crystal, symmetry, theory, self-trapped hole (STH) binding energy [eV], depth of the in-gap state of the self-trapped hole [eV], depth of the self-trapped hole level on O [eV]
Mg3TeO6, R3, r2SCAN, 0.98, 2.34, 2.34